Calculated properties

At the r2SCAN level, KLa₁₂O₂₄Sn₂V (R3, no. 146) shows a modulus of rigidity (G) of 32 GPa and an E of 87 GPa.
According to r2SCAN+rVV10, Ba₃H₂O₆Si₂ (R3̄m, no. 166) has a modulus of rigidity (G) of 37 GPa and an E of 97 GPa.
At the r2SCAN+rVV10 level, Cd₉Se₂Te₇ (Cmc2₁, no. 36) shows a modulus of rigidity (G) of 13 GPa and an E of 36 GPa.
According to r2SCAN, BiGeTaO6 (P312) has a modulus of rigidity (G) of 70 GPa and an E of 182 GPa.
At the r2SCAN level, Bi₃RhSe₈Y₁₂ (C2/m, no. 12) shows a modulus of rigidity (G) of 42 GPa and an E of 104 GPa.
At the r2SCAN level, MoSbSi (P4/nmm, no. 129) shows a modulus of rigidity (G) of 69 GPa and an E of 178 GPa.
According to r2SCAN, Fe₉Ga₃Ti₄ (Pm3̄m, no. 221) has a modulus of rigidity (G) of 49 GPa and an E of 132 GPa.
At the PBEsol level, SeSiTi (P4/nmm, no. 129) shows a modulus of rigidity (G) of 86 GPa and an E of 210 GPa.